First-principles data

Formula & Symmetry & Method & Remark & Magnetic moment per atom [μB/atom] \\
\hline
CsLiWO4 & P63 & DFT-PBE & - & 0.0 \\
K2PtH6 & Fm-3m & DFT-PBE & - & 0.0 \\
cubic barium difluoride & - & PBE0 & - & 0.0 \\
FePtSn2 & P-3m1, No. 164 & DFT-PBE & - & 0.0 \\
manganic fluoride (MnF3) & R-3m, No. 166 & r2SCAN+U & - & 0.0 \\
double perovskite Ba2MgWO6 & Fm-3m & r2SCAN+U & - & 0.0 \\
TiTa4As3P2 & P63/mmc, No. 194 & DFT (r2SCAN) & - & 0.0 \\
c-trizirconium tetranitride & I-43d, No. 220 & DFT (r2SCAN) & - & 0.0 \\
Cs3HgMn2Br9 & R3m, No. 160 & r2SCAN+U+rVV10 & - & 0.0 \\
NaNpF6 & Fm-3m & DFT (r2SCAN) & the magnetic order is undecided & 0.2 \\
KPt4SbTe3 & C2/m & DFT (r2SCAN) & - & 0.0 \\
Cs5BaAs2I & Cccm, No. 66 & DFT-PBE & - & 0.0 \\
Zn7N4I2 & F-43m, No. 216 & DFT-PBE & - & 0.0 \\
CaIr3Si2 & Imma & DFT (r2SCAN) & - & 0.0 \\
LiMn2CuAs2 & P4/nmm & DFT (r2SCAN) & - & 0.0 \\
Rh2VGe & I4/mmm & DFT (r2SCAN) & - & 0.4 \\
Sr4MnRuO8 & Cmmm, No. 65 & r2SCAN+U & the magnetic order is undecided & 0.0 \\
Ba3BeS4 & I-43m, No. 217 & DFT-PBE & - & 0.0 \\
Cu5Te2 & R-3m, No. 166 & rev-vdW-DF2 & - & 0.0 \\
SrCa2P2 & P-3m1, No. 164 & r2SCAN+rVV10 & - & 0.0 \\
Zr2Cu6P5 & R-3m, No. 166 & DFT (r2SCAN) & - & 0.0 \\
Mn12F23 & Imm2, No. 44 & r2SCAN+U+rVV10 & - & 0.3 \\
BaRu2O6 & F222, No. 22 & r2SCAN+rVV10 & - & 0.0 \\
Sm3CSb & Pm-3m, No. 221 & DFT-PBEsol & 4f moments left out & 0.0 \\
CsMnVO4 & R-3m & PBE+U & - & 0.0 \\
Rb2TiSe3 & Cmcm, No. 63 & DFT-PBE & - & 0.0 \\
strontium iodate (Sr(IO3)2) & R-3, No. 148 & HSE06+D3 & - & 0.0 \\
LiCrSe2 & Fd-3m & DFT-PBE & - & 0.8 \\
sodium perchlorate (NaClO4) & P-43m, No. 215 & hybrid DFT (HSE06) & - & 0.0 \\
iron(II) orthosilicate (Fe2SiO4) & P21/m, No. 11 & r2SCAN+U & - & 0.0 \\
PdTcCl6 & P-1 & r2SCAN+rVV10 & - & 0.0 \\
NaFeS2 & R3, No. 146 & DFT (r2SCAN) & - & 0.0 \\